Task: estimate the r2SCAN result for ZnLa6Ge2S14 (P3, #143) (remark: signs depend on the cell's orientation).
Answer: second-order nonlinear coefficient d33 5.36 pm/V, second-order nonlinear coefficient d31 -4.37 pm/V, second-order nonlinear coefficient d22 1.48 pm/V and second-order nonlinear coefficient d11 -0.41 pm/V

Task: estimate the r2SCAN+rVV10 result for BeHg4Se5 (I-4, #82).
Answer: mean atomic volume 26.0 Å^3/atom

Task: estimate the r2SCAN result for Cu2BiO4 (Fddd, #70) (remark: has imaginary modes; may be too low, without LO-TO splitting).
Answer: largest phonon frequency in the Brillouin zone 610 cm⁻¹

Task: estimate the r2SCAN result for TcK2F6 (P-3m1, #164).
Answer: root-mean-square displacement of K along one axis at 298 K 0.139 Å, root-mean-square displacement of Tc along one axis at 298 K 0.102 Å and root-mean-square displacement of F along one axis at 298 K 0.149 Å

Q: What does r2SCAN give for matlockite-type BaClF (P4/nmm, #129) (at 300 K)?
A: The lattice thermal conductivity is 2.9 W/mK, the κ_lat without phonon-isotope scattering is 2.9 W/mK, the lattice thermal conductivity of a polycrystal with 100 nm grains is 2.3 W/mK, the lattice thermal diffusivity (D_lat) is 1.7 mm²/s, the CV is 1.68 MJ/(m³ K) and the heat-capacity-weighted anharmonic linewidth-to-frequency ratio in percent is 2.5.

Q: What does HSE06 + spin-orbit coupling give for holes in SnSi2O6 (C2/c)?
A: The thermoelectric power at room temperature and a carrier density of 1e+18 cm⁻³ is 737 μV K⁻¹, the thermoelectric power at room temperature and a carrier density of 1e+19 cm⁻³ is 539 μV K⁻¹, the thermoelectric power at room temperature and a carrier density of 1e+20 cm⁻³ is 341 μV K⁻¹ and the thermoelectric power at room temperature and a carrier density of 1e+21 cm⁻³ is 149 μV K⁻¹.

Q: What does r2SCAN give for LiGeTaO5 (P21/c, #14)?
A: The largest ωLO among the polar modes is 971 cm⁻¹.

Q: What does r2SCAN+rVV10 give for CsTbZnSe3 (Cmcm)?
A: The largest phonon frequency in the Brillouin zone is 245 cm⁻¹, the maximum longitudinal phonon frequency at the Gamma point is 245 cm⁻¹, the average phonon frequency is 120 cm⁻¹, the Debye temp. (from avg. phonon frequency) is 230 K, the width of the widest forbidden frequency range between phonon bands is 12 cm⁻¹ and the zero-point energy correction is 22.3 meV per atom.